Simulation summary

hydroxylated wurtzite ZnO(0001), with 5.6 bridging OH per nm², recoil ejection of OH from the surface, kick along the outward normal to the group OH as a whole, which has 3 O-Zn bonds to the surface and whose O lies 0.96 Å below the highest atom, 1.08 nm² cell at 0 K; r2SCAN meta-GGA (remark: not checked against measurements; not converged with the k-mesh); neutral OH removal energy at frozen geometry: 4.30 eV
fluorinated bixbyite Y2O3(111), with 9.3 F per nm², recoil ejection of O from the surface, primary knock-on atom O, 0.35 Å deeper than the outermost atom, 3 O–Y bonds to the slab, directed along the normal toward vacuum, 1.94 nm² cell, 0 K; HSE06 on r²SCAN geometries (remark: not checked against measurements); neutral O removal energy at frozen geometry: 9.58 eV
GaN(10-10) with F on all top-layer Ga sites and H on all top-layer N sites, one atom per site, recoil ejection of H from the surface, H coordinated to 1 N of the surface, topmost atom 0.65 Å higher, H kicked straight out along the normal, lateral cell area 0.99 nm², 0 K; r²SCAN+rVV10 on r²SCAN geometries (remark: not checked against measurements); neutral H removal energy at frozen geometry: 5.18 eV
Si(110) with an on-top H monolayer (one per top Si) plus an additional 4.8 HF per nm², recoil ejection of F from the surface, outermost F coordinated to 1 Si of the surface, kicked straight out along the normal, lateral cell area 1.25 nm², 0 K; RPBE on r²SCAN geometries (remark: the same calculation in r2SCAN missed its lab check on differences between elements' cohesive energies); neutral F removal energy at frozen geometry: 6.37 eV
Cu(110) without adsorbates, recoil ejection of Cu from the surface, kick polar angle 50° measured from the outward normal, azimuth drawn at random among open directions, outermost Cu having 7 Cu–Cu bonds to the surface, cell of 0.72 nm² at 0 K; RPBE on r²SCAN geometries (remark: the same calculation in r2SCAN missed its lab check on differences between elements' cohesive energies); neutral Cu removal energy at frozen geometry: 3.17 eV
α-quartz SiO2(0001) with 9.7 geminal silanols per nm², 0.7 per nm² of which had OH swapped for Cl, recoil ejection of SiCl(OH) from the surface, SiCl(OH) launched as a whole along the outward normal, its Si having 2 bonds to surface O and lying 1.60 Å below the outermost atom, 1.44 nm² surface cell, T = 0 K; r²SCAN+rVV10 on r²SCAN geometries (remark: not checked against measurements); neutral SiCl(OH) removal energy at frozen geometry: 11.37 eV
ML MoS2:Cl (Cl in place of S, 2.9 per nm²), recoil ejection of Mo from the surface, Mo given momentum along the outward surface normal, 4 Mo-S and 2 Mo-Cl bonds to the rest of the surface, Δz = 1.90 Å below the highest atom, 1.40 nm² cell, 0 K; RPBE on r²SCAN geometries (remark: not checked against measurements); neutral Mo removal energy at frozen geometry: 8.49 eV
bare β-Si3N4(10-10), recoil ejection of Si from the surface, primary knock-on atom Si, 0.08 Å deeper than the outermost atom, 3 Si–N bonds to the slab, directed along the normal toward vacuum, 1.32 nm² cell, 0 K; HSE06 on r²SCAN geometries (remark: not checked against measurements); neutral Si removal energy at frozen geometry: 13.97 eV